DFT results

When gaseous PdH(hfac) (name: (hexafluoroacetylacetonato)hydridopalladium) is calculated with ωB97M-V//ωB97X-D3(BJ), the change in the cation's energy on relaxing from the neutral's geometry (the cation is rearranged) is -2.35 eV and the change in the anion's energy on relaxing from the neutral's geometry is -0.48 eV.

When a loss peak (mostly the symmetric stretch of H bonded to Mo and Si) in the infrared difference spectrum (after less before, reacting groups only, field normal to the surface, 20 cm-1 line width) of the step SiH3* → SiH2* + H* (earlier: SiH4 dissociates at its bond to H) on bare Mo(110) (1.1 nm² cell) is calculated with r2SCAN+rVV10 (remark: such values missed their lab check in r2SCAN+rVV10; the product may have lower forms), the harmonic wavenumber is 1509 cm-1.

When Mg on the Co site at the Σ11 (113)[1-10] symmetric tilt grain boundary in fluorite CoSi2 (0.94 nm² per solute atom) is calculated with r²SCAN (remark: not checked against measurements), the segregation energy from its most stable form, off the lattice sites beside an empty Co site, in bulk CoSi2 (negative if bound) (most stable site) is -2.34 eV.

When aqueous [NiBr2(H2O)4] (octahedral, triplet) is calculated with B3LYP-D4/C-PCM with no outer waters, the highest harmonic wavenumber is 3806 cm-1.